First-principles data

PET-OMat-S (machine-learned potential) run on Mg2Zn3S3Se2 (R3m) finished: mean atomic volume = 22.8 A^3/atom
DFT-PBEsol run on KCuH2 (C2/m) finished: mean atomic volume = 15.5 A^3/atom
DFT-PBEsol run on CaPd2SiAs (Fmm2) finished: mean atomic volume = 17.6 A^3/atom
SevenNet-0 (machine-learned potential) run on PdCu2Sn4 (R-3m) finished: mean atomic volume = 21.2 A^3/atom
HSE12s run on MgInGa4S8 (F-43m) finished: mean atomic volume = 19.8 A^3/atom
GAM run on Zn2Y2Cu2As3P (Cm), (001) biaxial strain, ε = +2% finished: mean atomic volume = 20.4 A^3/atom
DFT (r2SCAN) run on BaMg (P4/mmm) finished: mean atomic volume = 41.9 A^3/atom
MACE-MPA-0 (machine-learned potential) run on MnCoAl (P4/nmm) finished: mean atomic volume = 11.5 A^3/atom
BEEF-vdW run on stannite Cu2ZnGeTe4 finished: mean atomic volume = 28.9 A^3/atom
DFT-PBEsol run on CuGaSTe (I2_12_12_1) finished: mean atomic volume = 22.3 A^3/atom
PBE0 run on Ca4AsSe2Cl (I4/mmm) finished: mean atomic volume = 26.2 A^3/atom
PET-OMAD-S+D3(BJ) (machine-learned potential) run on Au2CaSiSe2Te2 (C2) finished: mean atomic volume = 24.4 A^3/atom
optB86b-vdW run on TaW2Ru (Pm) finished: mean atomic volume = 15.8 A^3/atom
DFT-PBEsol run on cobalt phosphoselenide (P2_13) finished: mean atomic volume = 14.0 A^3/atom
DFT-PBEsol run on Ga9NAs8 (P31m), +1.6% biaxial strain in the (10-10) plane finished: mean atomic volume = 21.6 A^3/atom
PET-MAD-S 1.6 (machine-learned potential) run on Cs2SeF2Cl4 (I4/mmm), uniaxially strained by +2.25% along [110] finished: mean atomic volume = 29.0 A^3/atom
DFT-PBEsol run on MgGe2S2Se (Immm) finished: mean atomic volume = 19.6 A^3/atom
SCAN run on Sr2Mg2SiGe (P4mm), uniaxially strained by -2.25% along [110] finished: mean atomic volume = 25.5 A^3/atom
MACE-MPA-0 (machine-learned potential) run on Sc6CoNi3Zn2 (I4mm) finished: mean atomic volume = 16.7 A^3/atom
DFT (LDA) run on calcium dioxide (Immm), (100) biaxial strain, ε = -2.25% finished: mean atomic volume = 11.7 A^3/atom
DFT (r2SCAN) run on LiZn2AlO4 (I-42m) finished: mean atomic volume = 10.9 A^3/atom
DFT (LDA) run on LaPtSi (I4_1md) finished: mean atomic volume = 21.3 A^3/atom
HISS run on AuAgIn3Sn (Pmm2) finished: mean atomic volume = 24.3 A^3/atom
hybrid DFT (HSE06) run on Al8P4As3Sb (P3m1), uniaxially strained by -0.75% along [11-20] finished: mean atomic volume = 22.3 A^3/atom